the reaction Ti(NH2)Cp2* + H* → Ti(NH2)(Cp)* + CpH* on N/Ti-terminated TiN(100) | rev-vdW-DF2 (remark: the saddle is only one stage's, and another may be higher; the barrier may be far too high, as the path may not begin at the reactant's lowest pose; DFT didn't follow the whole path) | r(Ti···C) of the scissile bond in the transition structure: 2.35 Å | length of the forming C-H bond in the transition state: 1.41 Å | absolute value of the transition-state imaginary frequency, frozen slab: 1386 cm-1 | total net Bader charge of the adsorbed species in the TS geometry: -0.30 e | ΔZPE‡ (forward): -0.01 eV
surface step Ti(CH3)Cl3* + H* → TiCl3* + CH4* on the Si-terminated (111) surface of C54 TiSi2 with 17.6 pre-adsorbed H per nm², surface cell area 1.36 nm² | rev-vdW-DF2 (remark: the layer has a lower arrangement that the search missed; the barrier may be far too high, as the path may not begin at the reactant's lowest pose; the surface itself rearranges; the layer rearranges into a higher form than its reference, and a lower one may exist; the search may have missed a lower arrangement of the layer; may include a further rebuilding of the surface) | r(Ti···C) of the scissile bond in the transition structure: 2.27 Å | length of the forming C-H bond in the transition state: 1.57 Å | absolute value of the transition-state imaginary frequency, frozen slab: 988 cm-1 | total net Bader charge of the adsorbed species in the TS geometry: -0.75 e | ΔZPE‡ (forward): -0.06 eV